Calculated properties

crystal & space group & method & result \\
\hline
BSe & R-3m & r²SCAN+rVV10 & shear elastic modulus 40.1 GPa; elastic modulus 95.5 GPa; Poisson ratio 0.19; density 4.59 g cm⁻³; bulk modulus under hydrostatic loading 30.7 GPa; elastic anisotropy index Aᵁ 9.8 \\
Cs2Ti(IO3)6 & No. 148 & DFT-r2SCAN & elastic stiffness constant C15 3.7 GPa \\
Ca2ScWO6 & No. 14 & r²SCAN+U & absolute value of eQV_zz/h at the scandium nucleus 15.5 MHz; highest NQR transition frequency for Sc 3.31 MHz; principal EFG component V_zz at the W site 14.1 ×10²¹ V/m²; (V_xx − V_yy)/V_zz at the W site 0.64 \\
V6GaAl & No. 38 & DFT-r2SCAN & V 3d PDOS per atom integrated over occupied states 4.0; vanadium 3d band centre (filled states only, Fermi level at zero) -1.46 eV; Ga 4s PDOS per atom integrated over occupied states 1.2; gallium 4s band centre (filled states only, Fermi level at zero) -7.15 eV; Ga 4p PDOS per atom integrated over occupied states 2.7; gallium 4p band centre (filled states only, Fermi level at zero) -2.80 eV \\
SrCuGa2Al & I-4m2 & DFT-r2SCAN & absolute value of eQV_zz/h at the copper nucleus 3.60 MHz; highest NQR transition frequency for Cu 1.80 MHz; principal EFG component V_zz at the Ga site -2.45 ×10²¹ V/m²; (V_xx − V_yy)/V_zz at the Ga site 0.15; absolute value of eQV_zz/h at the gallium nucleus 10.1 MHz; highest NQR transition frequency for Ga 5.08 MHz \\
C12H12N8NiO & No. 2 & r²SCAN+rVV10 & mean Bader atomic volume of nickel 11.0 Å³; mean Bader atomic volume of carbon 11.1 Å³; mean Bader atomic volume of oxygen 20.3 Å³; mean Bader atomic volume of nitrogen 13.6 Å³; mean Bader atomic volume of hydrogen 5.3 Å³ \\
LiAm2O3 & No. 71 & DFT-r2SCAN & worst-axis ρ_0λ 70.4 ×10⁻¹⁶ Ω m²; transport spin polarization P_t 100 % \\
AsOF3 & P1 & r²SCAN+rVV10 & energy separation between the two highest valence bands 0.33 eV \\